Task: estimate the r2SCAN+rVV10 result for SF6 adsorbed on bare W(110) (coverage 0.88 per nm², intact) (remark: at best metastable, as a reacted form is lower in r2SCAN+rVV10).
Answer: closest-contact distance between adsorbate F and surface W atoms not bonded to each other 3.25 Å and maximum adsorption-induced S–F bond length change 0.009 Å